Computed values

Q: What does PBE0@PBE give for NaAuO2(100) (C2/m) (film thickness 8.9 Å)?
A: The ionization potential (IP) is 7.19 eV.